## WSi7C8 (P3m1)
GFN1-xTB (tight binding) results
volume: 11.6 Å³/atom